Simulation summary

Calculations on Pd2AuIn (Pmma) with DFT (r2SCAN) yield an imaginary part of the dielectric constant due to interband transitions at 0.5 eV of 48, an imaginary part of the dielectric constant due to interband transitions at 0.75 eV of 36, an imaginary part of the dielectric constant due to interband transitions at 1 eV of 24, an imaginary part of the dielectric constant due to interband transitions at 1.25 eV of 20, an imaginary part of the dielectric constant due to interband transitions at 1.5 eV of 17 and an imaginary part of the dielectric constant due to interband transitions at 2 eV of 15.
With DFT (r2SCAN), we obtain for V₅Cr₄Mn (P4/mmm) an imaginary part of the dielectric constant due to interband transitions at 0.5 eV of 37, an imaginary part of the dielectric constant due to interband transitions at 0.75 eV of 20, an imaginary part of the dielectric constant due to interband transitions at 1 eV of 19, an imaginary part of the dielectric constant due to interband transitions at 1.25 eV of 12, an imaginary part of the dielectric constant due to interband transitions at 1.5 eV of 13 and an imaginary part of the dielectric constant due to interband transitions at 2 eV of 23.
Calculations on Zr₄CuC₂N (R3̄m) with DFT (r2SCAN) yield an imaginary part of the dielectric constant due to interband transitions at 0.5 eV of 50, an imaginary part of the dielectric constant due to interband transitions at 0.75 eV of 30, an imaginary part of the dielectric constant due to interband transitions at 1 eV of 14, an imaginary part of the dielectric constant due to interband transitions at 1.25 eV of 20, an imaginary part of the dielectric constant due to interband transitions at 1.5 eV of 18 and an imaginary part of the dielectric constant due to interband transitions at 2 eV of 17.
With DFT (r2SCAN), we obtain for La₃Co₄Sn₁₃ (Pm3̄n) an imaginary part of the dielectric constant due to interband transitions at 3 eV of 23 and an imaginary part of the dielectric constant due to interband transitions at 5 eV of 7.1.
With DFT (r2SCAN), we obtain for Ba₃LaSb₂O₉ (P3̄m1) an imaginary part of the dielectric constant due to interband transitions at 0.5 eV of 0.00, an imaginary part of the dielectric constant due to interband transitions at 0.75 eV of 0.00, an imaginary part of the dielectric constant due to interband transitions at 1 eV of 0.00, an imaginary part of the dielectric constant due to interband transitions at 1.25 eV of 0.00, an imaginary part of the dielectric constant due to interband transitions at 1.5 eV of 0.00 and an imaginary part of the dielectric constant due to interband transitions at 2 eV of 0.94.
With DFT (r2SCAN), we obtain for Y₃Ag₂Zn₇ (R3̄m) an imaginary part of the dielectric constant due to interband transitions at 0.5 eV of 119, an imaginary part of the dielectric constant due to interband transitions at 0.75 eV of 68, an imaginary part of the dielectric constant due to interband transitions at 1 eV of 34, an imaginary part of the dielectric constant due to interband transitions at 1.25 eV of 22, an imaginary part of the dielectric constant due to interband transitions at 1.5 eV of 14 and an imaginary part of the dielectric constant due to interband transitions at 2 eV of 7.3.
Calculations on ZrCoIn (P6̄2m) with DFT (r2SCAN) yield an imaginary part of the dielectric constant due to interband transitions at 0.5 eV of 32, an imaginary part of the dielectric constant due to interband transitions at 0.75 eV of 21, an imaginary part of the dielectric constant due to interband transitions at 1 eV of 20, an imaginary part of the dielectric constant due to interband transitions at 1.25 eV of 26, an imaginary part of the dielectric constant due to interband transitions at 1.5 eV of 26 and an imaginary part of the dielectric constant due to interband transitions at 2 eV of 27.
With DFT (r2SCAN), we obtain for LaRuSn (C2/m) an imaginary part of the dielectric constant due to interband transitions at 0.5 eV of 36, an imaginary part of the dielectric constant due to interband transitions at 0.75 eV of 27, an imaginary part of the dielectric constant due to interband transitions at 1 eV of 25, an imaginary part of the dielectric constant due to interband transitions at 1.25 eV of 22, an imaginary part of the dielectric constant due to interband transitions at 1.5 eV of 25 and an imaginary part of the dielectric constant due to interband transitions at 2 eV of 22.
Calculations on Ti₂VB₆ (P6/mmm) with DFT (r2SCAN) yield an imaginary part of the dielectric constant due to interband transitions at 0.5 eV of 27, an imaginary part of the dielectric constant due to interband transitions at 0.75 eV of 29, an imaginary part of the dielectric constant due to interband transitions at 1 eV of 24, an imaginary part of the dielectric constant due to interband transitions at 1.25 eV of 20, an imaginary part of the dielectric constant due to interband transitions at 1.5 eV of 23 and an imaginary part of the dielectric constant due to interband transitions at 2 eV of 25.
Calculations on MgRuSi (Fmmm) with DFT (r2SCAN) yield an imaginary part of the dielectric constant due to interband transitions at 3 eV of 15 and an imaginary part of the dielectric constant due to interband transitions at 5 eV of 11.
With DFT (r2SCAN), we obtain for ScHf₂Zr₄ (R3̄m) an imaginary part of the dielectric constant due to interband transitions at 3 eV of 15 and an imaginary part of the dielectric constant due to interband transitions at 5 eV of 7.4.
With DFT (r2SCAN), we obtain for La₅IrAu₂ (Pbam) an imaginary part of the dielectric constant due to interband transitions at 3 eV of 7.3 and an imaginary part of the dielectric constant due to interband transitions at 5 eV of 7.8.
With DFT (r2SCAN), we obtain for MoMnPt₆ (P4/mmm) an imaginary part of the dielectric constant due to interband transitions at 0.5 eV of 61, an imaginary part of the dielectric constant due to interband transitions at 0.75 eV of 63, an imaginary part of the dielectric constant due to interband transitions at 1 eV of 53, an imaginary part of the dielectric constant due to interband transitions at 1.25 eV of 47, an imaginary part of the dielectric constant due to interband transitions at 1.5 eV of 57 and an imaginary part of the dielectric constant due to interband transitions at 2 eV of 39.
Calculations on Mn₂Co₃Zn (Cmmm) with DFT (r2SCAN) yield an imaginary part of the dielectric constant due to interband transitions at 0.5 eV of 47, an imaginary part of the dielectric constant due to interband transitions at 0.75 eV of 32, an imaginary part of the dielectric constant due to interband transitions at 1 eV of 27, an imaginary part of the dielectric constant due to interband transitions at 1.25 eV of 22, an imaginary part of the dielectric constant due to interband transitions at 1.5 eV of 19 and an imaginary part of the dielectric constant due to interband transitions at 2 eV of 16.
Calculations on Sc₄Ni₃ (C2/m) with DFT (r2SCAN) yield an imaginary part of the dielectric constant due to interband transitions at 0.5 eV of 56, an imaginary part of the dielectric constant due to interband transitions at 0.75 eV of 45, an imaginary part of the dielectric constant due to interband transitions at 1 eV of 31, an imaginary part of the dielectric constant due to interband transitions at 1.25 eV of 24, an imaginary part of the dielectric constant due to interband transitions at 1.5 eV of 19 and an imaginary part of the dielectric constant due to interband transitions at 2 eV of 16.
Calculations on Sc₄SiPSe₂ (P2/m) with DFT (r2SCAN) yield an imaginary part of the dielectric constant due to interband transitions at 3 eV of 9.1 and an imaginary part of the dielectric constant due to interband transitions at 5 eV of 8.7.